| formula | symmetry | case | functional | directionally averaged κ_L at 300 K from the r2SCAN+U phonon BTE with one element's mass altered [W/(m·K)] | lattice thermal conductivity along the most conductive direction at 300 K from the Boltzmann transport equation (r2SCAN+U, atomic mass of one element changed) [W/(m·K)] | smallest principal value of the lattice thermal conductivity tensor at 300 K from the Boltzmann transport equation with r²SCAN+U and a modified mass for one element [W/(m·K)] | r²SCAN+U Boltzmann-transport phonon thermal conductivity anisotropy factor (maximum/minimum) at 300 K with one element's atomic mass altered | directionally averaged lattice thermal conductivity of the isotopically pure crystal at 300 K from the Boltzmann transport equation using r²SCAN+U, with an altered atomic mass for one element [W/(m·K)] | mean relative phonon linewidth at 300 K (BTE, r2SCAN+U, one element's mass changed) [%] |
|---|---|---|---|---|---|---|---|---|---|
| nickel dioxide (NiO₂) | Fd3̄m | temperature: 300, mass of: O, mass: 32.0 | Boltzmann equation in r2SCAN+U, with O's mass set to 32 | 62.78 | 62.78 | 62.78 | 1.00 | 65.26 | 0.20 |